Computed values

| crystal | space group | functional | remark | mean atomic volume [Å^3/atom] |
|---|---|---|---|---|
| NiLuLiGe | F-43m, cubic | DFT (r2SCAN) | - | 14.7 |
| ScCuAlSn | Pmmm | DFT (r2SCAN) | - | 17.8 |
| Fe5AlSi4 | P4/mmm | DFT (PBEsol) | - | 10.4 |
| PbAgCs2BrCl5 | I4, tetragonal | SevenNet-0 (machine-learned potential) | - | 33.5 |
| IrRuLaAsP | C222_1, orthorhombic | DFT (r2SCAN) | - | 18.7 |
| Co2Si-type SnPd2 | - | PET-MAD-S 1.6 (machine-learned potential) | - | 16.8 |
| CuRuBr6 | C2/m | rVV10 | doubtful | 27.0 |
| CoTa8 | I4/mmm, tetragonal | DFT (r2SCAN) | - | 17.1 |